SrBi2O6 (P-31m) | G0W0 from r²SCAN (with r²SCAN's spin-orbit coupling added) | lowest direct bandgap relative to the fundamental bandgap (one-shot GW with spin-orbit interaction) 0.21 eV
tungstenite (tungsten disulfide) (No. 194) | G0W0 from r²SCAN (with r²SCAN's spin-orbit coupling added) | lowest direct bandgap relative to the fundamental bandgap (one-shot GW with spin-orbit interaction) 0.56 eV
zincblende gallium arsenide | G0W0 from r²SCAN (with r²SCAN's spin-orbit coupling added) | lowest direct bandgap relative to the fundamental bandgap (one-shot GW with spin-orbit interaction) 0.00 eV
hafnon (hafnium silicate) | G0W0 from r²SCAN (with r²SCAN's spin-orbit coupling added) | lowest direct bandgap relative to the fundamental bandgap (one-shot GW with spin-orbit interaction) 0.38 eV
BiSb3S6 (P21/m) | G0W0 from r²SCAN (with r²SCAN's spin-orbit coupling added) | lowest direct bandgap relative to the fundamental bandgap (one-shot GW with spin-orbit interaction) 0.09 eV
AgGaTe2 (I-42d) | G0W0 from r²SCAN (with r²SCAN's spin-orbit coupling added) | lowest direct bandgap relative to the fundamental bandgap (one-shot GW with spin-orbit interaction) 0.00 eV
double perovskite Ca2AlTaO6 | G0W0 from r²SCAN (with r²SCAN's spin-orbit coupling added) | lowest direct bandgap relative to the fundamental bandgap (one-shot GW with spin-orbit interaction) 0.08 eV
HgBe3Te4 (No. 215) | G0W0 from r²SCAN (with r²SCAN's spin-orbit coupling added) | lowest direct bandgap relative to the fundamental bandgap (one-shot GW with spin-orbit interaction) 0.00 eV
beta′-molybdenum trioxide (No. 14) | G0W0 from r²SCAN (with r²SCAN's spin-orbit coupling added) | lowest direct bandgap relative to the fundamental bandgap (one-shot GW with spin-orbit interaction) 0.00 eV